BaCo2(PO4)2·H2O (space group No. 5) | r2SCAN+U | distance to the next valence band of its spin 0.01 eV
gallium protactinium vanadium oxide GaPaV2O8 (space group No. 65) | r2SCAN meta-GGA | distance to the next valence band of its spin 0.13 eV
WYSrBaO6 (space group No. 2) | r2SCAN+U | distance to the next valence band of its spin 0.00 eV
Na5USe5 (space group C2/m) | r2SCAN+rVV10 | distance to the next valence band of its spin 0.00 eV
CoMgGe2O6 (space group No. 14) | r2SCAN+U | distance to the next valence band of its spin 0.04 eV
EuAlF6 (space group Fm-3m) | r2SCAN meta-GGA | distance to the next valence band of its spin 0.00 eV | distance to the valence top of the other spin 1.24 eV
potassium cobalt sulfide K6CoS4 (space group No. 186) | r2SCAN+rVV10 | distance to the next valence band of its spin 0.00 eV
Rb2TcBr2Cl4 (space group I4/mmm) | r2SCAN+rVV10 | distance to the next valence band of its spin 0.00 eV
SrAg2ZnF8 (space group P-1) | r2SCAN meta-GGA | distance to the next valence band of its spin 0.05 eV
lead copper fluoride PbCuF4 (space group No. 140) | r2SCAN meta-GGA | distance to the next valence band of its spin 0.01 eV
rubidium sodium cobalt oxide RbNaCoO3 (space group No. 15) | r2SCAN+U | distance to the next valence band of its spin 0.04 eV
potassium barium plutonium oxide KBaPuO4 (space group No. 107) | r2SCAN meta-GGA | distance to the next valence band of its spin 0.21 eV
yttrium manganese aluminum sulfide Y3MnAlS7 (space group No. 173) | r2SCAN meta-GGA | distance to the next valence band of its spin 0.00 eV
OsK2Br4Cl2 (space group No. 12) | r2SCAN+rVV10 | distance to the next valence band of its spin 0.43 eV
MnNa2I2Br2 (space group No. 65) | r2SCAN+U+rVV10 | distance to the next valence band of its spin 0.49 eV
9R-BaRuO3 (space group R-3m) | r2SCAN meta-GGA | distance to the next valence band of its spin 0.00 eV
InCrF3 (space group C2/m) | r2SCAN+U+rVV10 | distance to the next valence band of its spin 0.04 eV
actinium copper aluminum oxide Ac3Cu2AlO9 (space group No. 164) | r2SCAN meta-GGA | distance to the next valence band of its spin 0.00 eV
cesium yttrium iron chloride CsYFe2Cl8 (space group No. 2) | r2SCAN+U+rVV10 | distance to the next valence band of its spin 0.86 eV
NaPr2OsO6 (space group P21/c) | r2SCAN meta-GGA | distance to the next valence band of its spin 0.00 eV
InAlVCl6 (space group P-31c) | r2SCAN+U+rVV10 | distance to the next valence band of its spin 0.00 eV
NiCr2V3P6O24 (space group No. 1) | r2SCAN+U | distance to the next valence band of its spin 0.20 eV | distance to the valence top of the other spin 0.02 eV
Tl2MgPu3O12 (space group C2/m) | r2SCAN meta-GGA | distance to the next valence band of its spin 0.37 eV
silver iridium oxide Ag3IrO4 (space group No. 91) | r2SCAN meta-GGA | distance to the next valence band of its spin 0.00 eV